Simulation summary

* non-crystalline MgSiO3, reaction Mg-O + H2O → Mg-OH + H-O of one molecule with one Mg-O bond, at one 1.99 Å bond picked as typical, with the attacked Mg bonded to 5 O, and the leaving O to 1 Si and 2 Mg at angles of 121° and 145° to the bond, in the product: r2SCAN+rVV10 (remark: a learned potential made the glass; other bonds change too; the attacked bond doesn't fully break; the product is barely a minimum) Bader charge of the attacked Mg 1.71 e, Bader charge of the leaving O -1.51 e, Bader charge of the molecule's O -1.42 e, Bader charge of the transferred H 0.65 e